Computed values

DFT (LDA) gives Ti2SSe2Te (P3m1) a formation energy of -1.1 eV/atom.